Computed values

near-interface carbon interstitial in SiO$_{2}$/4H-SiC(1-100), 0.9 Å into the 4H-SiC from interface 1, bonded to 3 C at charge +2, bonded to 3 C + 1 Si at charge -4
functional: HISS
remark: one site in one model; includes a wider rearrangement of the stack; the defect moves or rebonds away from this site; not converged with the cell's size; an unsure charge correction; the same calculation in HSE06 missed its lab check
effective Hubbard correlation energy U of the defect at charge -1: -1.38 eV
effective Hubbard correlation energy U of the defect at charge -2: 1.15 eV
effective Hubbard correlation energy U of the defect at charge -3: 0.54 eV

nitrogen substituting for oxygen in amorphous InGaZnO$_{4}$ with a low density of 4.75 g/cm³, original O-site coordination: 1 Zn + 2 In at 2.06, 2.07 and 2.09 Å, respectively
functional: r²SCAN
remark: a learned potential made the glass; not checked against measurements, and a related check on crystals missed; a single hole may be bound too weakly; one site in one model
U_eff: 0.64 eV